Simulation summary

Compound, Space group, System, Method, Remark, net reaction energy per atom removed [eV]
α-AlF3(01-12) with one added AlF3 unit, -, "reaction Al* + 3 F* + C2H6(g) → AlF2(C2H5)(g) + HF(g) at the added Al atom (originally bonded to 5 F), 1.92 nm² cell", RPBE//r2SCAN+rVV10, r2SCAN+rVV10 missed its lab check on which materials etch, 3.56
amorphous Al2O3 with 7.2 F per nm², -, "reaction Al* + 3 F* + HNMe2(g) → Al vacancy + AlF2(NMe2)(g) + HF(g) at a top Al atom (originally bonded to 2 O and 2 F), 1.11 nm² cell", ωB97M-V//r2SCAN+rVV10, "r2SCAN+rVV10 missed its lab check on which materials etch; one patch of a glass that a learned potential made; the surface is metastable, as it has a lower form", 4.02
β-ZrF4(100), -, "reaction Zr* + 4 F* + 4 CH3OH(g) → Zr vacancy + Zr(OCH3)4(g) + 4 HF(g) at a top Zr atom (originally bonded to 6 F), 1.54 nm² cell", ωB97M-V//r2SCAN+rVV10, r2SCAN+rVV10 missed its lab check on which materials etch, 5.33
bulk ZrF4 crystal, C2/c, etch reaction ZrF4(s) + Htfac(g) → ZrF3(tfac)(g) + HF(g) (tfac = trifluoroacetylacetonate), rev-vdW-DF2//r2SCAN+rVV10, only r2SCAN+rVV10 has a lab check's verdict, 1.88
bulk ZnO crystal, P63mc, etch reaction ZnO(s) + 2 Hhfac(g) → Zn(hfac)2(g) + H2O(g), r2SCAN+rVV10, a structure isn't fully relaxed, 0.12
bulk ZnF2 crystal, P42/mnm, "etch reaction ZnF2(s) + H(Me2amd)(g) → ZnF(Me2amd)(g) + HF(g) (Me2amd = N,N'-dimethylacetamidinate)", r2SCAN+rVV10, -, 2.71
F-terminated bixbyite In2O3(111) (3.4 F nm⁻²), -, "reaction In* + 3 F* + 2 H2(g) → In vacancy + InH2F(g) + 2 HF(g) at a top In atom (originally bonded to 3 O and 3 F), 1.78 nm² surface cell", RPBE//r2SCAN+rVV10, r2SCAN+rVV10 missed its lab check on which materials etch, 4.34
bulk HfF4 crystal, C2/c, etch reaction HfF4(s) + Hacac(g) → HfF3(acac)(g) + HF(g), rev-vdW-DF2//r2SCAN+rVV10, only r2SCAN+rVV10 has a lab check's verdict, 1.80
"surface-fluorinated β-Ga2O3(010), 11.6 F nm⁻²", -, "reaction Ga* + 3 F* + 3 CH4(g) → Ga vacancy + Ga(CH3)3(g) + 3 HF(g) at a top Ga atom (originally bonded to 3 F and 2 O), 1.37 nm² surface cell", HSE06-D3(BJ)//r2SCAN+rVV10, "r2SCAN+rVV10 missed its lab check on which materials etch; the surface is metastable, as it has a lower form", 7.04
adsorbate-free m-HfO2(-111), -, "reaction Hf* + 4 CH3SH(g) → Hf vacancy holding 4 H + Hf(SCH3)4(g) at a top Hf atom (originally bonded to 6 O), 1.31 nm² surface cell", r2SCAN+rVV10, this method missed its lab check on which materials etch; the last uptake includes an O atom's return to its site, 1.13
bulk NiCl2 crystal, R-3m, etch reaction NiCl2(s) + SMe2(g) → NiCl2(SMe2)(g), ωB97M-V//r2SCAN+rVV10, only r2SCAN+rVV10 has a lab check's verdict, 1.49
LaF3(0001), -, "reaction La* + 3 F* + N2H4(g) → La vacancy + LaF3(N2H4)(g) at a top La atom (originally bonded to 9 F), 1.33 nm² cell", RPBE//r2SCAN+rVV10, not checked against measurements, 2.30